Crystal	Space group	Case	Theory	Calculated band gap E_g [eV]
K4AlTaCl12	R-3m	+1.6% biaxial strain in the (10-10) plane	PBEsol	1.31